Calculations on S on As's site next to interstitial H in zinc-blende GaAs (F-43m) (charge +1, spin 1/2, about C3v symmetry, nucleus: As with 4 Ga at 2.42 to 2.46 Å, 3.64 Å from the atom with the most spin, mean of 3 alike) with DD-PBE0 on HSE06 geometries (remark: this charge is never the stable one) yield an eQV_zz/h at the ⁷⁵As nucleus of 11.5 MHz and a net spin within the atom's Voronoi cell of 0.006 electrons.